According to r²SCAN, an interstitial Sb in fluorinated silica glass (SiOF) containing 7% F (averaged over the lowest-energy site in each cell) (remark: not checked against measurements; the glass is a bond-switching model) has an ε(+3/+2) − Ev of 0.33 eV, an ε(+2/+1) − Ev of 1.36 eV, an ε(+1/0) − Ev of 2.83 eV and an ε(0/−1) − Ev of 5.48 eV.
At the HISS level, interstitial H in amorphous InGaZnO4 (cooled at 3 K/ps) (168-atom sample no. 7) (remark: a learned potential made the glass; not checked against measurements) shows an E_CBM − ε(+1/-1) for the lowest-energy site at each q (hydride only at q = -1) of -0.34 eV and an energy separation EC − ET for the +1/-1 transition between the lowest-energy sites of the two charge states of -0.12 eV.
At the RPBE level, the hcp Ru(0001) / B20 CoSi(001) junction (listed from the bottom up, matched at 15:5 surface cells, strained by up to 1.2%, each crystal's close-packed rows turned from the last one's by 3°) (remark: the same calculation in r2SCAN missed its lab check; an idealized interface) shows a work of adhesion between lower ruthenium and upper CoSi of 3.06 J/m².
According to CCSD(T)//ωB97X-D3(BJ), the gas-phase dissociative ionization e⁻ + YH(NHMe)2 → Y(NHMe)2 + H⁺ + 2 e⁻ (remark: not checked against measurements) has a thermodynamic threshold energy at 0 K of 16.61 eV.
According to RPBE//rev-vdW-DF2, the reaction Ti(CH3)F3* → TiF3* + CH3* on Al-terminated γ-TiAl(110) has a transition-state energy relative to the adsorbed reactant of 0.96 eV.
According to transition-state theory with Eckart tunneling on PW6B95-D3(BJ)//ωB97X-D3(BJ), the reaction of GeH4 with HCl to form GeH3Cl and H2 in the gas phase (remark: the same calculation in ωB97M-V missed its lab check on rates) has a base-10 logarithm of the limiting high-pressure rate constant k∞ in cm³ molecule⁻¹ s⁻¹ at 100 °C of -34.4, a base-10 logarithm of the limiting high-pressure rate constant k∞ in cm³ molecule⁻¹ s⁻¹ at 200 °C of -29.6, a base-10 logarithm of the limiting high-pressure rate constant k∞ in cm³ molecule⁻¹ s⁻¹ at 300 °C of -26.4 and a base-10 logarithm of the limiting high-pressure rate constant k∞ in cm³ molecule⁻¹ s⁻¹ at 400 °C of -24.1.
At the r2SCAN+rVV10 level, the reaction RuO4 → RuO3* + O* at a full inhibitor layer of iodoethane (bound by EtI → C2H5* + I*; 2.7 per nm²), less one molecule per cell, on bare Cu(111) (1.48 nm² cell) shows a Bader net atomic charge of the reacting Ru at the saddle point of 1.45 e and a Bader net atomic charge of the reacting O at the saddle point of -1.02 e.
At the r²SCAN level, a defect pair of an interstitial nitrogen atom and a substitutional zirconium impurity at the hafnium site in monoclinic hafnium(IV) oxide (charge +1, C1 symmetry, local vibrational mode: the only one) (remark: its lab check passed, but had no case like this) shows a ν_harm(¹⁵N) − ν_harm(¹⁴N) for isotopic substitution of the defect N of -14.5 cm^-1 and a harmonic isotopic shift on replacing ¹⁶O with ¹⁸O at a site 1.46 Å from the defect's N of -15.0 cm^-1.
According to PBE0-D3(BJ)//ωB97X-D3(BJ), the gas-phase dissociative electron attachment e⁻ + Zr(OtBu)4 → Zr(OtBu)3 + OtBu⁻ (remark: not checked against measurements) has a thermodynamic threshold energy at 0 K of 3.21 eV.
According to r2SCAN on r2SCAN+rVV10 geometries, Mg_Al at the 180° (10-10) domain wall in wurtzite AlN (zigzag IDB* held planar during migration, +2% biaxial strain normal to the polar axis, one defect in charge state -1 per 93 Å² of boundary) (remark: not checked against measurements) has an activation energy for motion of an equal area of pristine domain wall of 2.541 eV.
According to HSE06 ΔSCF on r2SCAN+rVV10 geometries, a C atom (in C2H6N; bonded to 3 H and N; one of 2 alike) of reacted Ta(NMe2)5 (split into C8H24N4Ta (on O) and C2H6N (on Si)) on dried non-crystalline SiO2 with strained, surface-exposed Si and free OH at an areal density of 1.4 nm⁻² (0.69 nm⁻² coverage) (remark: not checked against measurements; one small patch, and a learned potential made the glass; the surface is metastable, as it has a lower form; other products may be lower) has a core-level C 1s binding-energy shift (relative to C bonded to 3 H and N in gaseous Ta(NMe2)5) of 1.03 eV.
At the rev-vdW-DF2 level, cyclo[CCHCHCHCH]* → CHCHCHCHC* on Ir(111) (remark: not checked against measurements) shows a reaction energy with each species adsorbed separately of -0.77 eV.
According to r2SCAN+rVV10, Lu-doped layered hexagonal Al0.67Sc0.33N (4.17% of cation sites, layers held flat) (cell and ions relaxed to zero stress, single Al30Sc16Lu2N48 SQS cell) (remark: not checked against measurements) has an a-axis lattice parameter of 3.451 Å and a cell parameter c of 4.321 Å.
At the r2SCAN+rVV10 level, one Pb atom on unsupported perfect graphene (at its final position after adsorption) shows a QTAIM charge of Pb of 0.10 e, a μ_Pb (Hirshfeld) of 1.67 Bohr magnetons, a net spin magnetization of 2 Bohr magnetons and a minimum Pb–C distance of 2.88 Å.
According to ωB97M-V//ωB97X-D3(BJ), the SbCl2⁻ + O dissociation channel of electron attachment to an isolated SbOCl2 molecule (remark: not checked against measurements; a ground state's spin is unsure) has a thermodynamic threshold energy at 0 K of 1.05 eV.
At the r2SCAN+rVV10 level, a surface Si atom (bonded to H and 2 Si, and to Si of the adsorbate; 0.1 Å above the adsorbate-free surface's top heavy atom; one of 2 alike) beside reacted SiF2 (inserted into a surface Si-Si bond) on hydrogen-passivated Si(100)-2×1 surface with a single H on every dimer atom (0.85 nm⁻² coverage) (remark: other products may be lower) shows an interatomic distance between bonded Si and H atoms of 1.50 Å, a d(Si–Si) of 2.35 Å and a surface–adsorbate Si–Si bond distance of 2.34 Å.
At the r²SCAN level, an O atom (bonded to 3 In; 2.42 Å from the defect) at an O vacancy holding two H (charge 0; as two H on metals; the missing O was bonded to 4 In; nearest metals In at 2.1 Å, In at 2.2 Å, In at 2.2 Å, In at 2.3 Å and Zn at 3.5 Å) in amorphous indium-zinc oxide (1:1 In:Zn) (remark: not checked against measurements; a learned potential made the glass; with the core hole its sign may differ) shows an initial-state O 1s binding energy relative to the average for oxygen in the defect-free film of -0.50 eV and a defect-induced initial-state shift in the O 1s binding energy of the same atom of -0.06 eV.
According to r2SCAN with HSE06 band edges, Zr on C's site in C (space group Fd-3m) (in the growth that favours it most, with chemical potentials relative to the elements of -2.13 eV for Zr and 0.12 eV for C) (remark: not converged with the cell's size; an unsure finite-size correction; not checked against measurements) has a formation energy at the VBM for charge state +2 of 15.44 eV.
At the RPBE//rev-vdW-DF2 level, the reaction Ni(dmap)* → Ni(CH3N(CH3)CH2C(CH3)O)* + H* on Ni/Si-terminated NiSi(010) (axes b < a < c) (dmap: 1-dimethylamino-2-propoxide) (remark: the barrier may be too low, as DFT didn't follow the whole path) shows a transition-state energy relative to the adsorbed reactant of 1.59 eV.
According to optB88-vdW//rev-vdW-DF2, SiHOH adsorbed on the Mo (111) facet (remark: the same calculation in rev-vdW-DF2 missed its lab check) has a formation energy relative to H2O(g), SiH4(g) and H2(g) of -2.87 eV.
According to PBEsol, yttrium-doped wurtzite Al0.67Sc0.33N (8.33% of cation sites) (ε = 0% (biaxial), (0001) film, Al28Sc16Y4N48 SQS supercell, collective wurtzite-to-wurtzite inversion via the layered-hexagonal geometry) (remark: not checked against measurements) has a ferroelectric switching barrier of 179.3 meV per formula unit and an energy offset of the reversed-polarization state from the starting state, without dopant migration of 3.9 meV per formula unit.
According to HSE06 on r2SCAN geometries, a Ga atom (bonded to 4 O at 1.82 to 1.88 Å) in amorphous In-Ga-Zn oxide (In:Ga:Zn = 4:2:3) (defect-free, quenched sample 4) (remark: such values missed their lab check; a learned potential made the glass) has a quadrupole interaction constant C_Q of the ⁷¹Ga nucleus of -14.8 MHz.
At the RPBE//rev-vdW-DF2 level, the elementary step Rh(CH3C(O)CHC(CH2)O)(C2H4)2* → Rh(C2H4)2* + CH3C(O)CHC(CH2)O* over the Rh(111) slab shows a transition-state energy relative to the adsorbed reactant of 0.31 eV.
According to r²SCAN, interstitial C in zinc-blende SiGe (space group F-43m) (an ordered alloy, net spin 0 μB at charge 0 and 1 μB at charge -1) (remark: from an extrapolated curve; such barriers missed their lab check, and real ones can be far lower) has an Eb,p (classical, CC diagram, q = -1 before capture) of 0.37 eV.
According to r²SCAN, a Zn atom (bonded to 5 O; 3.44 Å from the defect) at an O vacancy holding one H (charge +1; as H on metal; the missing O was bonded to 1 In, 2 Ga and 1 Zn; nearest metals Zn at 1.9 Å, In at 2.0 Å, Ga at 2.4 Å, Ga at 2.9 Å and Ga at 3.2 Å) in amorphous In-Ga-Zn-O (In:Ga:Zn = 1:2:1) (remark: such values missed their lab check; a learned potential made the glass; includes a lasting rearrangement of the glass; the sign means little, as η is near 1) has a nuclear quadrupole coupling constant C_Q of ⁶⁷Zn of -16.0 MHz and an EFG tensor asymmetry of 0.97.
At the RPBE on rescaled r2SCAN geometries level, interstitial hydrogen diffusion in tetragonal Ti2CN (space group I4_1/amd) (remark: not checked against measurements) shows a 3D migration energy barrier Em without zero-point correction of 0.53 eV and an Em for 3D diffusion (incl. r2SCAN ZPE) of 0.39 eV.
According to LAK on r2SCAN geometries, an O atom (bonded to 2 In and 1 Ga at 1.86 to 2.17 Å) in amorphous indium-gallium oxide (1:2 In:Ga) (non-defective cell, melt-quench realization 2) (remark: such values missed their lab check; a learned potential made the glass) has an oxygen-17 quadrupolar coupling C_Q of -3.54 MHz.
According to r²SCAN, a substitutional zinc impurity at the aluminum site in zinc-blende aluminium arsenide (space group F-43m) has a no. of unpaired e⁻ (charge 0) of 1 and a no. of unpaired e⁻ (charge -1) of 0.0.
At the PBEsol (partly with r2SCAN force constants) + T-matrix and Boltzmann transport level, Pb on Ga's site in wurtzite GaN (space group P63mc) (charge +1, no free-carrier scattering, 1e20 defects/cm³, 300 K, relaxation-time approximation) (remark: the same calculation in r2SCAN missed its lab check on dopants that give free carriers; the defect's scattering is probably a little low; from a small supercell, whose images affect the defect strongly) shows a ν at 50% cumulative κL of 3.3 THz and a phonon MFP at 50% thermal conductivity accumulation of 160 nm.
At the LC-ωPBE-D3(BJ)/SMD//B3LYP-D4 level, the oxidation of the Si–Sn bond in the SiGeSn cluster model SiF3-SnH3 by HO2⁻ in water (explicit solvation by 3 extra waters, 1 molar etchant, oxidation in more than one elementary step) (remark: this method missed its lab check; in ωB97M-V/SMD it lies below a neighboring minimum, so is no barrier from that side) shows a ΔG(isolated reactants → H-transfer TS4) at 25 °C of -32.3 kJ mol⁻¹.
According to scalar-relativistic MP2, the Cl + Tl system (two neutral atoms in free space) (lowest-lying state found, measured from the free-atom dissociation limit) (remark: not checked against measurements; lacks spin-orbit coupling, which matters here) has a V(r = 1 Å) of 156.7 eV, a V(r = 1.1 Å) of 102.0 eV, a V(r = 1.2 Å) of 67.17 eV, a V(r = 1.3 Å) of 44.05 eV, a V(r = 1.4 Å) of 28.36 eV and a V(r = 1.5 Å) of 17.59 eV.
At the harmonic transition-state theory on optB88-vdW//rev-vdW-DF2 level, the reaction Al(CH3)3* → Al(CH3)2* + CH3* on Al-terminated θ-CuAl2(001) precovered with 1.6 dmap per nm² (1.83 nm² cell, dmap: 1-dimethylamino-2-propoxide) (remark: the same calculation in rev-vdW-DF2 missed its lab check on clean surfaces' barriers; the layer rearranges into a higher form than its reference, and a lower one may exist; may be too fast, as any rise to the separated fragments isn't counted) shows a lg(k_fwd/s⁻¹) at 200 °C of 8.5, a lg(k_fwd/s⁻¹) at 300 °C of 9.2, a lg(k_fwd/s⁻¹) at 400 °C of 9.7 and a log10(sr) at 300 °C, with sr the reactive sticking coefficient without blocking by the layer of -0.1.